formula; symmetry; system; functional; remark; formation energy [eV/atom]
monoclinic Ir5Pd5Ta2; #10; superlattice period 1 + 1; OFR2; doubtful: it includes the strain energy of another functional's geometry; -0.3